Simulation summary

[DFT-LDA] TaNbMn [Imma]: net moment = 0.26 μB/atom
[r²SCAN] Sn2AlAg3Sr6 [C2], +2% uniaxial strain along [001], other dimensions held (remark: without LO-TO splitting): top optical phonon = 210 cm-1
[GGA-PBEsol] GaRbF3 [P-1]: energy of formation = -2.58 eV/atom
[HSE] GaTi4O2S [P-6m2]: volume = 12.2 Å³/atom
[PBEsol+DMFT] GaNb [Cmcm]: largest lasting moment of a d shell in the paramagnet = 0.044 μB, largest instantaneous moment of a d shell = 1.734 μB, mass enhancement of the quasiparticles = 1.112
[PET-OMat-S+D3(BJ) (machine-learned potential)] magnesium telluride (MgTe) [R-3m], +2% uniaxial strain along [11-20], other dimensions held: lowest optical phonon at the zone centre (negative if imaginary) = 60.97 cm⁻¹
[GGA-PBEsol] Ti2TaAl3 [Cmmm] (remark: without LO-TO splitting): top optical phonon = 321 cm-1
[GGA-PBEsol] SrCuGa2Sn [Imm2]: lowest optical phonon at the zone centre (negative if imaginary) = 57.48 cm⁻¹, electron-phonon coupling constant λ = 0.483, electrons' mean free path at 300 K = 8.239 nm
[SCAN] Cd3SbCl3 [Pm] (remark: doubtful: it includes the strain energy of another functional's geometry): energy of formation = -0.81 eV/atom
[GGA-PBEsol] Y2SeH4 [R-3m]: elastic Debye temperature = 502.7 K
[vdW-DF-cx] H2Hg2O3 [P-3m1]: volume = 11.8 Å³/atom
[PBEsol+DMFT] TaNiCu4 [F-43m]: largest lasting moment of a d shell in the paramagnet = 0.055 μB, largest instantaneous moment of a d shell = 1.020 μB, mass enhancement of the quasiparticles = 1.089
[AM05] Ba3GeO [Pm-3m]: highest zone-centre vibration of the computed cell = 306.4 cm⁻¹
[PET-OMAD-S (machine-learned potential)] Au3Sr2Si [Pmm2]: bulk modulus = 58 GPa
[MACE-MPA-0 (machine-learned potential)] PdAg [I41/amd]: volume = 16.6 Å³/atom
[r²SCAN] BiRb2CsF6 [R3]: mean electronic relative permittivity = 2.201, long-wavelength refractive index (mean over directions) = 1.484, birefringence (extraordinary less ordinary index) = -0.014
[r2SCAN+D3(BJ)] bismuth selenoiodide (BiSeI) [C2/m]: mean electron mass = 0.23 m_e
[B3PW91] ordered Ga0.5In0.5S [R3m]: theoretical band gap = 0.55 eV
[OFR2] Fe3PtN [Pm-3m]: net moment = 1.65 μB/atom; vs experiment: saturation moment per atom = 1.58 μB (fcc)
[r²SCAN] Cs2TeCl4I2 [I4/m]: lattice constant a = 8.045 Å, lattice constant c = 10.51 Å, density = 3.852 g/cm³, mean distance to the nearest neighbour = 2.936 Å
[SevenNet-l3i5 (machine-learned potential)] NaAuZn2Sn [I4mm], on the lattice of SrAuZn2Sn (remark: without LO-TO splitting): top optical phonon = 134 cm-1
[r²SCAN] Y2CaO4 [Cmcm]: lattice constant a = 3.299 Å, lattice constant b = 10.99 Å, lattice constant c = 10.88 Å, density = 4.744 g/cm³, mean distance to the nearest neighbour = 2.251 Å, mean distance from Ca to its 2 nearest neighbours = 2.293 Å
[PET-OMat-S (machine-learned potential)] TaHf3C4 [Pmmm]: volume = 12.2 Å³/atom
[BEEF-vdW] TcRbF6 [Fm-3m], +2% biaxial strain in the (110) plane: volume = 27.2 Å³/atom